| Formula | Space group | Case | Method | Remark | Result |
|---|---|---|---|---|---|
| delta′-NbN | P63/mmc | B substituting for N, 1 in 18 | DFT-r2SCAN | - | ΔE_sub 1.97 eV |
| MnS6F2 | C2/m | - | rVV10 | not the ground state | total magnetic moment per atom 0.56 μ_B/atom |
| Ru3Co2NiCu2 | C222 | - | DFT-PBEsol | - | a-axis lattice constant 5.081 angstrom; b 7.287 angstrom; c-axis lattice parameter 5.082 angstrom |
| NaScP2O7 | C2 | - | DFT (LDA) | doubtful: it includes the strain energy of another functional's geometry | heat of formation -2.94 eV atom⁻¹ |
| MoCo2Pt | - | (100) film, ~7 Å thick, outermost Co replaced by Ir | DFT (LDA) | - | total magnetic moment per atom 0.22 μ_B/atom |
| Ba12Sr10CaMg | C2/m | - | DFT-r2SCAN | - | heat of formation 0.02 eV atom⁻¹ |
| CaPtAl4 | Cmcm | - | PET-OMAD-S (machine-learned potential) | - | heat of formation -0.61 eV atom⁻¹ |
| WCu4Al3 | - | (110) film, thickness ≈ 8 Å | optB86b-vdW | - | E_vac − E_F 4.55 eV |
| (100)-oriented KGeNO surface | Pca21 | film thickness 5.7 Å | GAM | - | conduction band minimum below the vacuum level 1.88 eV |
| L21 TiCu2Al | - | As atom occupying an Al lattice site, 1-in-8 replacement | DFT-PBEsol | - | ΔE_sub 1.41 eV |
| YSc4AlN6 | Pm | neutral N vacancy (next to 1 Al and 5 Sc), vs. pure elements, 24 atoms/cell | DFT-r2SCAN | - | E_f 3.87 eV |
| WRu4Al3 | I4/mmm | neutral W vacancy, calculated in a cell of 32 atoms | HSE12 | - | D(E) averaged from about 0.4 eV below to about 0.4 eV above E_F 0.404 states/eV per atom |